Computed values

melt-quenched amorphous InGaZnO4 (quench rate 270 K/ps), O atom (bonded to 1 Ga and 3 Zn; 3.99 Å from the defect) at an O vacancy holding one H (charge -1; as H on metal; the missing O was bonded to 1 In, 1 Ga and 2 Zn; nearest metals Ga at 1.9 Å, Zn at 2.1 Å, In at 2.3 Å, Ga at 2.4 Å and Zn at 2.5 Å) by HSE06 on r²SCAN geometries (remark: such values missed their lab check; a learned potential made the glass; metals trap two of the electrons, and in HSE06 such forms are almost never as stable as charge +1) -> quadrupole coupling C_Q of ¹⁷O 3.09 MHz